Compound; Symmetry; Case; Theory; Remark; Result
wurtzite GaN; #186; B-on-Ga substitution adjacent to a N vacancy (BGa–VN), charge +1; DFT (r2SCAN); such values missed their lab check, which had only other elements; "initial-state Ga 2p core-level binding-energy shift relative to the perfect crystal, averaged over 3 atoms 2.6 Å from the defect center 0.75 eV; initial-state Ga 2p core-level binding-energy shift relative to the perfect crystal, averaged over 3 atoms 3.8 Å from the defect center 0.55 eV"
zinc-blende GaAs; #216; S-on-As substitution (SAs), charge +1; DFT (r2SCAN); "such values missed their lab check, which had only other elements; one k-point can split like atoms by about 0.3 eV"; initial-state Ga 2p core-level binding-energy shift relative to the perfect crystal, averaged over 4 atoms 2.5 Å from the defect center 0.72 eV
β-Ga2O3; -; Li in an interstitial position (Li_i), charge +1; DFT (r2SCAN); such values missed their lab check, which had only other elements; "Ga 2p initial-state CLS (binding-energy scale, perfect-crystal reference) of one atom at a distance of 2.3 Å from the defect centre 0.69 eV; Ga 2p initial-state CLS (binding-energy scale, perfect-crystal reference) of one atom at a distance of 2.4 Å from the defect centre 0.62 eV; initial-state Ga 2p core-level binding-energy shift relative to the perfect crystal, averaged over 2 atoms 2.6 Å from the defect center 0.49 eV; initial-state Ga 2p core-level binding-energy shift relative to the perfect crystal, averaged over 2 atoms 3.1 Å from the defect center 0.37 eV"